DFT results

HSE06 predicts that FeMn3BaF11 (R3, rhombohedral) has a theoretical minimum direct band gap of 3.09 eV.
r2SCAN+U predicts that VCu2O3 (P-1, triclinic) has a net spin moment of 0.00 μB/atom.
r2SCAN+rVV10 gives CBi (C2/m) an enthalpy of formation of 0.97 eV per atom.
r2SCAN+rVV10 predicts that the (110) surface of HgZnS2 (Pna21) has a surface energy of 0.45 J/m².
r2SCAN predicts that Y5AsP3 (Cm, monoclinic) has a bulk modulus (K) of 73 GPa, an elastic shear modulus of 50 GPa and an E of 121 GPa.
r2SCAN predicts that AuMnSi2 (Pmmn, orthorhombic) has an enthalpy of formation of -0.13 eV per atom.
r2SCAN+U+rVV10 predicts that FeRhO2(SO4) (P21/m) (remark: the magnetic order is undecided) has a net spin moment of 0.17 μB/atom.
r2SCAN+U predicts that the (21-2) facet of Cr4La4O11 (P2/c, monoclinic) has a surface energy of 1.40 J/m².
r2SCAN predicts that the (01-13) surface of Hf3TaFe8 (P3m1) has a surface energy of 2.68 J/m².
r2SCAN predicts that HfMg3O5 (P2/c, monoclinic) (NSP calculation) has an enthalpy of formation of -3.15 eV per atom.
r2SCAN predicts that MnTi3C4 (Cmmm, orthorhombic) has a theoretical E_gap of 0.00 eV.
r2SCAN+U gives Na3CrF5 (Cm) a theoretical E_gap of 2.33 eV.
r2SCAN gives the (100) facet of Fe6Ta2C (I4/mmm, tetragonal) a surface energy of 2.41 J/m².
r2SCAN predicts that MnErSi (P4/nmm, tetragonal) has an E_compound − E_competing phases of -6 meV per atom and an electronic DOS g(E_F) of 0.54 per eV per atom.
r2SCAN+U gives CoLi2O2 (P-3m1, trigonal) an elastic shear modulus of 64 GPa and an E of 164 GPa.
r2SCAN predicts that WFe3Co8Ga4 (P4/mmm) has a B_0 of 197 GPa.